Computed values

ordered Ta0.5Nb0.5 (R-3m) was studied in r²SCAN, where its density of states N(E) averaged over approximately EF ± 0.2 eV equals 1.276 states/eV per atom and its Fermi-surface average of vF equals 4.786 10⁵ m/s. Within GGA-PBEsol, ilmenite-type ZnSnO3 (R-3) is found to have a frequency of the lowest Γ-point optical mode (negative values denote imaginary frequencies) of 115.3 cm⁻¹. Within GGA-PBE, ScSi2NbO8 (I-4m2) (+2.4% biaxial strain in the (001) plane) is found to have a cell length a of 6.707 Å, a lattice parameter c of 5.885 Å, a density of 4.039 g/cc, an average nearest-neighbour interatomic distance of 1.735 Å, a shortest bond length from Nb to its first coordination sphere of 2.117 Å and a largest Nb–ligand distance in the first coordination shell of 2.171 Å. ordered PbS0.5Se0.5 (R-3m) was studied in GGA-PBE, where its cell length a equals 4.322 Å, its lattice parameter c equals 21.18 Å, its density equals 7.641 g/cc and its average nearest-neighbour interatomic distance equals 3.037 Å. Within MACE-MPA-0 (machine-learned potential), BaSrHf2O6 (Pmm2) is found to have an average volume per atom of 14.5 Å³ per atom. BeSeO4 (I-4) was studied in MACE-MPA-0 (machine-learned potential), where its elastic stiffness constant C44 equals 34.58 GPa, its νH equals 0.165, its polycrystalline longitudinal sound velocity equals 4.837 km/s, its transverse acoustic velocity vT in polycrystalline form equals 3.065 km/s and its Debye temperature from elastic constants equals 420.2 K. Within DFT-LDA, PbGe2Se3 (P-3m1) (+1.6% biaxial strain in the (0001) plane) is found to have an energy difference ΔE with respect to the unstrained lattice of 3.807 meV per atom and a ⟨σ∥⟩ (tension positive) of 1.636 GPa. Within GGA-PBEsol, Ti2PtZn (P4/mmm) is found to have a density of states N(E) averaged over approximately EF ± 0.2 eV of 0.985 states/eV per atom and a Fermi-surface average of vF of 2.918 10⁵ m/s.